Q: What does r²SCAN give for an O atom (bonded to 1 In, 1 Ga and 2 Zn; 3.05 Å from the defect) at an O vacancy holding two H (charge +2; as one H on metal and a hydroxyl; the missing O was bonded to 3 In; nearest metals In at 2.0 Å, In at 2.1 Å, In at 2.3 Å, Zn at 3.1 Å and In at 3.2 Å) in amorphous-phase InGaZnO4 (remark: not checked against measurements; a learned potential made the glass; without the cell's charged background, about 0.2 eV higher per unit of positive charge; with the core hole its sign may differ)?
A: The ΔEB(O 1s, initial state) with respect to the pristine-film O average is 0.33 eV and the change in the atom's initial-state O 1s binding energy on introducing the defect is -0.05 eV.

Task: estimate the transition-state theory on HSE06-D3(BJ)//r²SCAN+rVV10 result for the reaction aniline → NHPh* + H* (by N-H scission, opening one of the surface's Si-O bonds) on α-cristobalite SiO2(101) with 4.9 NH2 per nm² (1.63 nm² cell, gas at 10 Pa) (remark: r2SCAN+rVV10 missed its lab check on sticking probabilities; the slab has a lower form; the surface is metastable, as it has a lower form; with estimated vibrations).
Answer: log10(k/s⁻¹) from the adsorbed state at 250 °C -8.7

Q: What does RPBE ΔSCF on r²SCAN+rVV10 geometries give for a C atom (bonded to 3 H and C) of intact adsorbed BuSH on O-precovered Ru(0001) (0.25 ML, hcp sites, 2×2) (coverage = 0.99/nm2) (remark: not checked against measurements)?
A: The core-level C 1s binding-energy shift (relative to C bonded to 3 H and C in gaseous BuSH, after adding the adsorbate-free surface's work function) is -1.26 eV.

Q: What does r²SCAN ΔSCF on r²SCAN+rVV10 geometries give for a C atom (bonded to 3 H and C; the higher in binding energy of 2 such) of intact adsorbed iPrOH on amorphous HfO2 with 6.7 OH groups/nm² (coverage = 0.84/nm2) (remark: not checked against measurements; one small patch, and a learned potential made the glass)?
A: The core-level C 1s binding-energy shift (relative to C bonded to 3 H and C in gaseous iPrOH) is -0.85 eV, the initial-state part of the C 1s shift (relative to C bonded to 3 H and C in gaseous iPrOH) is 0.41 eV and the final-state (screening) part of the C 1s shift (relative to C bonded to 3 H and C in gaseous iPrOH) is -1.26 eV.

Task: estimate the r²SCAN molecular dynamics result for the recoil ejection of F from the surface of F/Si(100) at a coverage of 8.5 nm⁻² (substrate initially bare with p(2×2) buckled dimers) (1.18 nm² slab at 0 K, outermost F with 1 bond to substrate Si, launched at 6.833 eV along the outward normal, single run).
Answer: height gained by the fluorine atom after 6.78 fs 0.53 angstrom, height gained by the fluorine atom after 15.08 fs 1.06 angstrom, height gained by the fluorine atom after 25.89 fs 1.59 angstrom, height gained by the fluorine atom after 37.49 fs 2.02 angstrom, height gained by the fluorine atom after 54.84 fs 2.54 angstrom and height gained by the fluorine atom after 74.4 fs 3.04 angstrom